{"formula": "monoclinic HfO2", "sg": "P21/c", "case": "W on Hf's site next to a vacancy of O, charge -1, spin 3/2, on the O site with 3 Hf at a mean 2.08 Å, about C1 symmetry, nucleus: Hf with 6 O at 2.04 to 2.25 Å, 2.95 Å from the atom with the most spin", "xc": "r2SCAN on HSE06 geometries", "remark": "hardly checked against measurements for such a metal; the isotropic part lacks core polarization", "isotropic hyperfine coupling constant of ¹⁷⁷Hf [MHz]": -14.9, "axial part (A∥ − A_iso)/2 of the ¹⁷⁷Hf hyperfine tensor [MHz]": 0.59}